Calculated properties

pristine (001) facet of C54-type TiSi2, surface Si atom (bonded to Si and 4 Ti, and to 2 C and Co of the adsorbate; level with the adsorbate-free surface's top heavy atom) beside intact adsorbed dicobalt hexacarbonyl tert-butylacetylene, coverage 0.64 per nm² | r2SCAN on r2SCAN+rVV10 geometries (remark: the thin slab distorts; the surface is metastable, as it has a lower form; partly dissociated, with a bond stretched by over 18%) | ground-state QTAIM charge of Si: 0.55 e | final-state partial charge on Si from Bader analysis, including the charge of the core hole: -0.33 e
Pd monomer at a B step, the kind with triangular microfacets, on Pd(111) | RPBE (remark: the same calculation in r2SCAN+rVV10 missed its lab check on barriers; the slab's magnetism may be an artefact) | Ea for hopping on the upper terrace: 0.111 eV | step-edge diffusion barrier (hopping along the step's foot): 0.395 eV | step-descent barrier by hopping, from the upper step edge: 0.518 eV | Ehrlich-Schwoebel (ES) barrier, hopping mechanism, as descent saddle minus terrace saddle: 0.429 eV | activation energy for step descent via the exchange mechanism, starting at the upper edge: 0.272 eV | Schwoebel barrier for exchange at the step edge (descent saddle less terrace saddle): 0.183 eV
shorted PbTiO3 FeCAP (P4mm phase, (001) orientation) with SrO-terminated SrRuO3(001) on both sides, 17 cation planes thick, ending in TiO2, cubic perovskite SrRuO3 strained to fit the film, abrupt single-domain model, with Nb in place of all the outermost cations at its top interface, polarized away from the top interface | r2SCAN+rVV10 (remark: not checked against measurements; carriers spilled into the film in r2SCAN+rVV10, so barriers and fields reflect a pinned band edge, not the interface) | fraction of the bulk out-of-plane polarization retained at the center of the film: 90 %
bare Mo(110), ordered monolayer of the sulfonic acid C10H5F17O3S (R-SO3H → RSO3* + ½ H2, R = 1H,1H,2H,2H-perfluorodecyl) | r2SCAN+rVV10 on rev-vdW-DF2 geometries (remark: not checked against measurements; a small difference, which magnifies errors) | reaction energy per additional molecule as coverage goes from 2.38 to 2.86 nm⁻² (negative if favourable): -3.5 eV | reaction energy per additional molecule as coverage goes from 2.86 to 3.58 nm⁻² (negative if favourable): -3.4 eV